Simulation summary

Ca3Si9B36C (R3m) by TASK → calculated excess of the least direct gap over the band gap in TASK 0.26 eV
PbCuAsO4 (P2/c, monoclinic) by HSE06+D3 → formation energy -1.12 eV/atom
SnP2S6 (R3) by full matrix elements in PBEsol, on HSE06's bands (remark: not converged) → hole mobility from full matrix elements 14 cm²/(V s)
beta-Mn-type Mo3Re2C(100) slab by DFT (r2SCAN) → surface energy 2.82 J/m2
W2P3 (C2/m, monoclinic) by DFT (r2SCAN) → ratio of the second-greatest to the greatest of the three principal plasma energies 0.61, share of sunlight that a flat surface absorbs 52 %, transmittance of daylight through a film 200 nm thick 0.00 %, plasmonic quality −ε1/ε2 at 555 nm 0.00, reflectance at 555 nm 44 %, contrast of the reflectance between polarisations at 555 nm 1 points
chalcopyrite LiGaTe2 by r²SCANh → calculated band gap 2.60 eV [experiment: band gap 2.31 eV (chalcopyrite)]
Sc2SbS (Pnma, orthorhombic) by the bands' velocities (r²SCAN, with PBEsol's spin-orbit correction) → plasma energy in r2SCAN, with any correction for spin-orbit coupling 2.24 eV
La3ZnO (Imma, orthorhombic) by r²SCAN+rVV10 → Young's modulus 68 GPa